First-principles data

Q: What does PET-OMat-S (machine-learned potential) give for Co1 Pd1 Pt2 (P4/mmm)?
A: The bulk modulus B_0 is 191 GPa.

Q: What does DFT-PBEsol give for Ga2SeS (R3m)?
A: The bulk modulus B_0 is 47 GPa.

Q: What does PET-MAD-S 1.6 (machine-learned potential) give for La2 Zn2 Zr3 (R3m)?
A: The bulk modulus B_0 is 55 GPa.

Task: estimate the DFT (r2SCAN) result for F6 Ga1 Pb1 Tl1 (P3).
Answer: bulk modulus B_0 20 GPa

Task: estimate the DFT-PBEsol result for B4As3P (Cm).
Answer: bulk modulus B_0 148 GPa

Q: What does DFT-PBEsol give for Ga1 In1 Se6 Zn3 (R3m)?
A: The bulk modulus B_0 is 55 GPa.

Task: estimate the MACE-MPA-0 (machine-learned potential) result for Ba1 Bi2 Ca2 O1 Sr1 (I4mm).
Answer: bulk modulus B_0 39 GPa

Q: What does DFT (LDA) give for C1 Hf3 N3 Ta1 (Pm-3m)?
A: The bulk modulus B_0 is 314 GPa.